DFT results

lithium sodium silver oxide (LiNa2AgO2) in I4/mmm
functional: MS0
cell volume per atom: 14 Å3/atom

Ni-Ag-In compound Ni3Ag6In2 in C2/m
functional: MACE-MPA-0 (machine-learned potential)
minimum optical phonon frequency ω_min at the Γ point (imaginary modes negative): 43.03 cm⁻¹